Computed values

compound  symmetry  functional  average volume per atom [Å³ per atom]
HfZr2Ru3  P4/mmm  HSEsol  17